With r2SCAN, we obtain for an In atom (with a share of the trapped electrons; neighbours O at 2.13, 2.13 and 2.18 Å; nearest metal Zn at 3.04 Å; 1.7 Å from the defect) at an O vacancy (charge 0; the missing O was bonded to 2 In, 1 Ga and 1 Zn; nearest metals In at 1.7 Å, Ga at 1.8 Å, Zn at 2.2 Å, In at 2.4 Å and In at 3.4 Å) in amorphous InGaZnO_x (In/Ga/Zn molar ratio 3/2/1) (remark: such values missed their lab check, which had only other elements; a learned potential made the glass) a ¹¹⁵In quadrupolar coupling constant C_Q of 386 MHz and a η (EFG) of 0.14.
Calculations on an In atom (bonded to 6 O; 3.94 Å from the defect) at an O vacancy holding one H (charge +1; as H on metal; the missing O was bonded to 3 In and 1 Zn; nearest metals In at 2.1 Å, In at 2.2 Å, In at 2.5 Å, Zn at 2.7 Å and In at 3.6 Å) in amorphous indium zinc oxide with an atomic In:Zn ratio of 2:1 with r2SCAN (remark: such values missed their lab check, which had only other elements; a learned potential made the glass; includes a lasting rearrangement of the glass) yield a ¹¹⁵In quadrupolar coupling constant C_Q of 179 MHz and a η (EFG) of 0.25.
With LAK on r2SCAN geometries, we obtain for an In atom (with a share of the trapped electrons; neighbours O at 2.12, 2.12, 2.23 and 2.23 Å; nearest metal In at 2.88 Å; 3.61 Å from the defect) at an O vacancy (charge 0; the missing O was bonded to 3 In; nearest metals In at 2.1 Å, In at 2.2 Å, In at 2.8 Å, In at 3.6 Å and In at 3.6 Å) in amorphous InGaZnO_x (In/Ga/Zn molar ratio 10/1/1) (remark: such values missed their lab check, which had only other elements; a learned potential made the glass; it may ionize in a larger cell; includes a lasting rearrangement of the glass) a ¹¹⁵In quadrupolar coupling constant C_Q of 243 MHz and a η (EFG) of 0.64.
With LAK on r2SCAN geometries, we obtain for an In atom (bonded to 5 O at 2.10 to 2.20 Å) in amorphous In$_2$O$_3$ (a-In$_2$O$_3$) (no defects, quench #7) (remark: such values missed their lab check, which had only other elements; a learned potential made the glass) a ¹¹⁵In quadrupolar coupling constant C_Q of 151 MHz.